Computed values

With r2SCAN+rVV10, we obtain for the etch step *GaF + HCl(g) → *GaF-Cl + H (on 1 N) (HCl splitting its H-Cl bond) on (101̄0) face of GaN with one F adsorbed on each topmost Ga site and one H on each topmost N site (supercell cross-section 0.99 nm²) (remark: charges from the smooth valence density) an atoms-in-molecules charge on the reacting nitrogen atom in the transition structure of -1.58 e, an atoms-in-molecules charge on the reacting gallium atom in the transition structure of 1.75 e, an atoms-in-molecules charge on the reacting chlorine atom in the transition structure of -0.51 e and an atoms-in-molecules charge on the reacting hydrogen atom in the transition structure of 0.35 e.